Simulation summary

At the HSE06 level, a P substitutional on N next to a F interstitial in wurtzite GaN (P63mc) (charge 0, spin 1/2, about Cs symmetry, nucleus: Ga with 4 N at 1.96 to 2.01 Å and 1 F at 2.08 Å, 3.75 Å from the atom with the most spin, mean of 2 alike) (remark: this charge is never the stable one) shows a C_Q(⁶⁹Ga) of -5.26 MHz, a quadrupolar asymmetry parameter η_Q of 0.78, a site spin magnetisation (Voronoi-cell integration) of -0.001 electrons, an atomic s spin population ρ_s (PAW sphere) of -0.001 electrons, a p-orbital spin population in the atom's PAW sphere of -0.001 electrons and an integrated d spin density inside the atomic PAW sphere of 0.001 electrons.